Mg₇Fe₂O₉ (C2, monoclinic)
functional: r2SCAN+U
maximum local magnetic moment: 3.39 Bohr magnetons
μ_0M_s: 0.00 T
ferromagnetic stabilization energy relative to the lowest competing magnetic order: -29 meV per magnetic atom

NaBi7Sc8(BO3)16 (R-3)
functional: r2SCANh
remark: the magnetic order is undecided
maximum local magnetic moment: 0.08 Bohr magnetons
μ_0M_s: 0.03 T